LAK on r2SCAN geometries run on a-In-Ga-O (cation ratio In:Ga = 3:1), O atom (bonded to 3 In and 1 Ga at 1.86 to 2.53 Å), defect-free, melt-quenched sample 4 (remark: such values missed their lab check; a learned potential made the glass) finished: nuclear quadrupole coupling constant C_Q of ¹⁷O = 1.60 MHz
HSE06 on r2SCAN geometries run on amorphous In2O3, O atom (bonded to 3 In; to 4 In without the defect; 3.14 Å from the defect) at an O vacancy (charge +2; the missing O was bonded to 3 In; nearest metals In at 2.1 Å, In at 2.1 Å, In at 2.3 Å, In at 3.5 Å and In at 3.6 Å) (remark: such values missed their lab check; a learned potential made the glass; includes a lasting rearrangement of the glass) finished: nuclear quadrupole coupling constant C_Q of ¹⁷O = 3.68 MHz
HSE06 on r2SCAN geometries run on a-In-Ga-O (cation ratio In:Ga = 2:1), O atom (bonded to 2 In and 2 Ga; 3.59 Å from the defect) at an O vacancy holding one H (charge +1; as H on metal; the missing O was bonded to 3 In and 1 Ga; nearest metals In at 2.1 Å, Ga at 2.1 Å, In at 2.4 Å, In at 2.6 Å and In at 3.3 Å) (remark: such values missed their lab check; a learned potential made the glass) finished: nuclear quadrupole coupling constant C_Q of ¹⁷O = 3.93 MHz
r²SCAN run on low-density a-InGaZnO4 (ρ = 4.75 g/cm³), O atom (bonded to 1 In, 1 Ga and 1 Zn; 3.28 Å from the defect) at interstitial H (charge -1; as H on metal; nearest metals In at 1.7 Å, In at 3.0 Å, Ga at 3.2 Å, In at 3.3 Å and Zn at 3.6 Å) (remark: such values missed their lab check; a learned potential made the glass; usually not the lowest form at this charge) finished: nuclear quadrupole coupling constant C_Q of ¹⁷O = 5.45 MHz, asymmetry parameter η of the electric field gradient tensor = 0.17